mBEEF run on Al4CaMg (space group F-43m) finished: electronic density of states near the Fermi level (within about 0.2 eV) = 0.413 states/eV per atom
PBEsol run on OP2Zr2 (space group C2/m), -3% biaxial strain in (100), no Poisson relaxation finished: electronic density of states near the Fermi level (within about 0.2 eV) = 0.186 states/eV per atom, strain energy = 28.25 meV/atom, mean in-plane stress (negative in compression) = -8.803 GPa
r2SCAN run on Al4NPSb2 (space group Amm2) finished: electronic density of states near the Fermi level (within about 0.2 eV) = 0.201 states/eV per atom
LDA run on AsAlNP (space group P2221) finished: electronic density of states near the Fermi level (within about 0.2 eV) = 0.116 states/eV per atom
r2SCAN run on Ag2AuZr (space group I4/mmm) finished: electronic density of states near the Fermi level (within about 0.2 eV) = 0.572 states/eV per atom, avg. Fermi velocity vF = 4.357 10⁵ m/s, Voigt–Reuss–Hill shear modulus = 38.25 GPa, modulus of elasticity (Hill average) = 104.7 GPa, elastic modulus C11 = 166.8 GPa, elastic modulus C12 = 122.9 GPa
LDA run on LaNiGa5 (space group P4/mmm) finished: electronic density of states near the Fermi level (within about 0.2 eV) = 0.403 states/eV per atom
HSE06 run on CaSbSn2 (space group P4/mmm), (001)-plane biaxial strain: -4.5% finished: electronic density of states near the Fermi level (within about 0.2 eV) = 0.437 states/eV per atom, mean in-plane stress (negative in compression) = -4.039 GPa
PBEsol run on In4Pt (space group Pm-3m), in the CoIn4 lattice finished: electronic density of states near the Fermi level (within about 0.2 eV) = 0.434 states/eV per atom
HSE06 run on BaCaIn2Mg2 (space group P-3m1) finished: electronic density of states near the Fermi level (within about 0.2 eV) = 0.408 states/eV per atom, Voigt–Reuss–Hill shear modulus = 22.13 GPa, modulus of elasticity (Hill average) = 53.51 GPa, elastic modulus C11 = 75.55 GPa, elastic modulus C12 = 17.40 GPa, elastic modulus C13 = 12.47 GPa
optB86b-vdW run on GeSi5Sn4 (space group R3m), at p = 4 GPa finished: electronic density of states near the Fermi level (within about 0.2 eV) = 0.027 states/eV per atom
MS2 run on PdCu2Sn2 (space group P-6m2) finished: electronic density of states near the Fermi level (within about 0.2 eV) = 0.271 states/eV per atom
r2SCAN run on CoHfNiSi3 (space group R3m), (0001)-plane biaxial strain: +1% finished: electronic density of states near the Fermi level (within about 0.2 eV) = 0.324 states/eV per atom, strain energy = 2.518 meV/atom, mean in-plane stress (negative in compression) = 2.748 GPa
WC run on Fe2GeTa (space group Fm-3m) finished: electronic density of states near the Fermi level (within about 0.2 eV) = 0.674 states/eV per atom, avg. Fermi velocity vF = 1.534 10⁵ m/s, spin polarisation near the Fermi level = 98.39 %, largest on-site spin moment = 0.596 μB
r2SCAN run on SiWZr (space group P-62m) finished: electronic density of states near the Fermi level (within about 0.2 eV) = 0.970 states/eV per atom
optB88-vdW run on PtSe4Ti (space group P-3m1) finished: electronic density of states near the Fermi level (within about 0.2 eV) = 0.291 states/eV per atom
LAK run on Ir2Nb5Ta (space group P-4m2) finished: electronic density of states near the Fermi level (within about 0.2 eV) = 0.451 states/eV per atom
HISS+SOC run on Ba2PdRh (space group R3m) finished: electronic density of states near the Fermi level (within about 0.2 eV) = 0.512 states/eV per atom, avg. Fermi velocity vF = 3.561 10⁵ m/s
r²SCAN+D3(BJ) run on MnS6V2 (space group C2/m) finished: electronic density of states near the Fermi level (within about 0.2 eV) = 0.241 states/eV per atom, spin polarisation near the Fermi level = 84.85 %, largest on-site spin moment = 3.091 μB
HSE06 run on Hf8CN (space group Fm-3m) finished: electronic density of states near the Fermi level (within about 0.2 eV) = 0.915 states/eV per atom, Voigt–Reuss–Hill shear modulus = 73.58 GPa, modulus of elasticity (Hill average) = 188.0 GPa, elastic modulus C11 = 227.6 GPa, elastic modulus C12 = 97.56 GPa, elastic modulus C44 = 79.92 GPa
HSE06 run on Ba2Pt3 (space group R-3m) finished: electronic density of states near the Fermi level (within about 0.2 eV) = 0.193 states/eV per atom, Voigt–Reuss–Hill shear modulus = 26.60 GPa, modulus of elasticity (Hill average) = 69.80 GPa, elastic modulus C11 = 122.2 GPa, elastic modulus C12 = 65.63 GPa, elastic modulus C13 = 32.00 GPa
r2SCAN run on Pb2SnTe4Zn (space group P2/m) finished: electronic density of states near the Fermi level (within about 0.2 eV) = 0.117 states/eV per atom
HSE06 run on NTa2 (space group P-31m) finished: electronic density of states near the Fermi level (within about 0.2 eV) = 0.245 states/eV per atom
r2SCAN run on CdGeMn2 (space group I4mm) (remark: doubtful: the cells may be in different spin or electronic states, so their differences needn't come from the stated change) finished: electronic density of states near the Fermi level (within about 0.2 eV) = 0.523 states/eV per atom, avg. Fermi velocity vF = 2.403 10⁵ m/s
HSE12s+SOC run on TaNb2CN2 (space group Amm2) finished: electronic density of states near the Fermi level (within about 0.2 eV) = 0.398 states/eV per atom